DFT (PBEsol) gives orthorhombic TiMo2Pt (Ama2, No. 40) an atomic volume of 15.2 Å³/atom.